First-principles data

Q: What does r²SCAN+rVV10 give for P-3m1 SnSe2(0001) on Pnma GeSe(100)?
A: The work of separation is 0.321 J m⁻², the minimum interfacial distance is 3.29 Å and the interfacial dipole shift is 0.647 eV.

Task: estimate the r²SCAN+rVV10 result for VB₂(101̄1) (P6/mmm) with an In(101) (I4/mmm) overlayer.
Answer: work of separation 1.56 J m⁻², minimum interfacial distance 2.42 Å and interfacial contact potential -0.790 eV

Q: What does r²SCAN+rVV10 give for MgTiO₃(0001) (R3̄) with a MoSe₂(0001) (P6₃/mmc) overlayer?
A: The work of separation is 0.417 J m⁻², the minimum interfacial distance is 2.79 Å and the interfacial dipole shift is -0.157 eV.

Q: What does r²SCAN+rVV10 give for Cu(100) (Fm3̄m) with a NbSb₂(201̄) (C2/m) overlayer, fit 2?
A: The work of separation is 2.13 J m⁻², the minimum interfacial distance is 2.44 Å and the interfacial contact potential is 0.290 eV.

Q: What does r²SCAN+rVV10 give for PbZrO₃(100) (Pbam) with a HgCdTe₂(100) (P4̄m2) [zincblende (110)] overlayer?
A: The work of separation is 0.355 J m⁻², the minimum interfacial distance is 2.21 Å and the interfacial dipole shift is 0.424 eV.

Task: estimate the r²SCAN+rVV10 result for Cmcm TaB(001) on Fm-3m CaO(100) (remark: this method failed a lab check: work of separation).
Answer: work of separation 1.44 J m⁻²

Task: estimate the r²SCAN+rVV10 result for LaRh₂(100) (Fd3̄m) with an In(001) (I4/mmm) overlayer, fit 2.
Answer: work of separation 2.74 J m⁻², minimum interfacial distance 2.66 Å and interfacial contact potential 0.142 eV

Q: What does r²SCAN+rVV10 give for GaP(111)A (F4̄3m) with a ZnS(0001)B (P6₃mc) [4H polytype] overlayer, fit 2?
A: The work of separation is 2.31 J m⁻², the minimum interfacial distance is 2.27 Å and the interfacial dipole shift is 0.722 eV.

Task: estimate the r²SCAN+rVV10 result for Amm2 BaTiO3(100) on Cmce Ba5Sb4(100).
Answer: work of separation 1.30 J m⁻², minimum interfacial distance 2.49 Å and interfacial dipole shift -0.803 eV

Q: What does r²SCAN+rVV10 give for I4/mmm Ba2HfS4(001) on P42/mnm SnO2(100)?
A: The work of separation is 0.943 J m⁻², the minimum interfacial distance is 2.46 Å and the interfacial dipole shift is -2.75 eV.

Task: estimate the r²SCAN+rVV10 result for P4/nmm SnO(001) on P21/m In6S7(001).
Answer: work of separation 0.324 J m⁻², minimum interfacial distance 3.03 Å and interfacial dipole shift -0.689 eV

Q: What does r²SCAN+rVV10 give for Cmcm LaRh(010) on Fm-3m Cu(111), fit 2?
A: The work of separation is 2.17 J m⁻², the minimum interfacial distance is 2.64 Å and the interfacial contact potential is -2.04 eV.

Task: estimate the r²SCAN+rVV10 result for P63/mmc Nd(0001) on P63/mmc Pm(0001).
Answer: work of separation 1.95 J m⁻², minimum interfacial distance 3.56 Å and interfacial contact potential 0.0290 eV

Task: estimate the r²SCAN+rVV10 result for La₂Si₂O₇(011) (P2₁/c) with an AlP(110) (F4̄3m) overlayer.
Answer: work of separation 1.19 J m⁻², minimum interfacial distance 1.82 Å and interfacial dipole shift 3.37 eV

Q: What does r²SCAN+rVV10 give for Cs₂PtC₂(101̄0) (P3̄m1) with a TbZn(111) (Pm3̄m) overlayer (remark: this method failed a lab check: work of separation)?
A: The work of separation is 0.609 J m⁻².

Q: What does r²SCAN+rVV10 give for Sn(100) bonded to Sr-terminated SrZrO₃(101) (orthorhombic perovskite type) (remark: this method failed a lab check: a work of adhesion's change between two substrates)?
A: The work of separation is 0.640 J m⁻², the metal–substrate work of adhesion W_a (not exceeding 2σ_metal) is 0.636 J m⁻² and the contact angle θ is 85.9 °.